When a Si atom (bonded to 2 O at 1.64 to 1.77 Å and 2 C at 1.86 to 1.88 Å; 3.2 Å from the defect's centre; 0.7 Å into the 4H-SiC from the interface) at a Si vacancy (charge +2; 0.7 Å into the 4H-SiC from the interface) in a stack of SiO2 on 4H-SiC(11-20) is calculated with HSE06 ΔSCF (remark: atoms' shifts narrowly missed their lab check; one small model of the interface; includes a wider rearrangement of the stack; atoms move off their sites; the frozen core made Si's shifts 12% too large in test molecules), the Si 2p core-level shift relative to the mean binding energy inside defect-free 4H-SiC is 2.70 eV.
When grain boundary diffusion of H along the Σ5 (310)[001] symmetric tilt grain boundary in fcc Au is calculated with RPBE (remark: the same calculation in r2SCAN missed its lab check), the H interstitial migration barrier along [001] is 0.13 eV and the H interstitial migration barrier along [1-30] is 0.23 eV.
We ran r2SCAN on Al at the Σ3 (112)[1-10] symmetric tilt grain boundary (coherent twin) in bcc W (substituting for W, 2.71 solute atoms per nm²) and found that its nearest-neighbor Al-W distance (shortest) is 2.71 Å, its Bader charge of the Al solute is 1.54 e and its grain boundary expansion relative to the clean boundary, measured along the boundary normal is -0.04 Å.
We ran r²SCAN+rVV10//rev-vdW-DF2 on H2* → 2 H* over amidinate-covered Rh(111) at a Me-amd density of 2.5 nm⁻² (1.57 nm² cell, Me-amd: N,N'-dimethylacetamidinate) (remark: the same calculation in rev-vdW-DF2 missed its lab check on clean surfaces' barriers; the slab's lower magnetic state isn't used) and found that its activation barrier for the back reaction starting from separately adsorbed products is 0.72 eV and its transition-state energy referenced to the vapor-phase reactant is -0.52 eV.
We ran optB88-vdW on rev-vdW-DF2 geometries on an ordered monolayer of the phosphonic acid C4H11O3P (R-PO(OH)2 → RPO3* + H2, R = butyl) on clean Pt(111) (remark: this kind of calculation missed its lab check) and found that its grafting density σ with minimum energy per molecule (σ = 3.75, 4.28 or 5) is 4.28 molecules/nm².
When substitutional Co on the Al site of the Σ9(221)[1-10] symmetric tilt grain boundary in CsCl-type NiAl (solute coverage 1.35 atoms/nm²) is calculated with PBEsol (remark: not checked against measurements; a lower structure may exist), the segregation energy from the same sort of site in bulk NiAl (negative if bound) at the most stable site is -0.29 eV.
When the reaction cyclo[C(CH3)(SiI3)CHCHCHCH]* → cyclo[C(CH3)(SiI2)CHCHCHCH]* + I* on Si-terminated ZrSi2(021) (axes c < a < b) is calculated with r²SCAN+rVV10//rev-vdW-DF2 (remark: not checked against measurements), the ΔEr (each adsorbed species calculated separately) is -1.45 eV.
When HBr/GaAs(110)-(OH,H) with one OH on every top Ga and one H on every top As (0.74 intact molecules per nm²) is calculated with HSE06-D3//r²SCAN+rVV10 (remark: not checked against measurements; the surface is metastable, as it has a lower form; at best metastable, as a reacted form is lower in r2SCAN+rVV10), the E_ads (negative for stable adsorption) is -0.30 eV.